| formula | space group | theory | modulus of elasticity in shear (isotropic) [GPa] | isotropic Young's modulus [GPa] | effective isotropic Poisson ratio | elastic stiffness constant C11 [GPa] | elastic stiffness constant C12 [GPa] | elastic stiffness constant C13 [GPa] |
|---|---|---|---|---|---|---|---|---|
| monoclinic LiN3 | C2/m, #12 | vdW-DF3-opt2 | 17.6 | 46.1 | 0.309 | 73.8 | 21.3 | 16.6 |